compound; space group; case; functional; remark; result
Sn4Si3Ge; Cm; -; r2SCAN; -; "mean interatomic distance between germanium and its 4 nearest neighbouring atoms 2.579 angstrom; mean interatomic distance between silicon and its 4 nearest neighbouring atoms 2.553 angstrom"
Ca3ZnO4; Cmmm, No. 65; uniaxial ε_[001] = -2.4%, ε_⊥ = 0; r2SCAN; without LO-TO splitting; highest phonon wavenumber at q = 0 (without LO–TO splitting) 545 cm^-1